Compound, System, Method, Remark, Impurity segregation energy with respect to the substitutional position in bulk Cu (negative = attractive) [eV]
Ni at the fcc Cu Σ27(115)[11̄0] symmetric tilt grain boundary, "solute swapped for a Cu atom 3.1 Å from the plane of the boundary, one per 1.00 nm² of boundary area", r2SCAN, this method missed its lab check, 0.02